Calculated properties

compound  space group  theory  formation enthalpy [eV atom⁻¹]
CsK2Cu3As2  R-3m  r2SCAN+rVV10  -0.40
Rb2NaInSb2  Ibam  r2SCAN+rVV10  -0.61
tetragonal Tl<sub>3</sub>Mn<sub>2</sub>Cl<sub>7</sub>  I4/mmm  r2SCAN+U+rVV10  -1.41
MgNiIr  Imma  DFT (r2SCAN)  -0.27
trigonal K<sub>2</sub>Li<sub>12</sub>Te<sub>7</sub>  P-3  DFT (r2SCAN)  -1.19
trigonal Ti<sub>6</sub>NbMo<sub>2</sub>  P-3m1  DFT (r2SCAN)  0.01
tetragonal TlCuF<sub>4</sub>  I4/mcm  DFT (r2SCAN)  -1.86
monoclinic PdSbTe  P2<sub>1</sub>/c  r2SCAN+rVV10  -0.36
monoclinic Cs<sub>3</sub>Pr<sub>2</sub>TbTe<sub>6</sub>  C2/m  r2SCAN+rVV10  -1.68
hexagonal Nb<sub>4</sub>AuC<sub>3</sub>  P6<sub>3</sub>/mmc  DFT (r2SCAN)  -0.57
RbLiCu2(SO4)2(OH)·H2O  Cm  r2SCAN+U  -1.47
monoclinic C<sub>3</sub>H<sub>14</sub>Cl<sub>5</sub>N  Cc  r2SCAN+rVV10  -0.44